HSE06 run on zinc-blende AlP (F-43m), Sb on P's site finished: nearest-neighbour distance dNN of Sb (neighbour: Al), charge +1 = 2.58 Å, off-center distance of the Sb dopant, charge state +1 = 0.07 Å, nearest-neighbour distance dNN of Sb (neighbour: Al), charge 0 = 2.55 Å, off-center distance of the Sb dopant, charge state 0 = 0.00 Å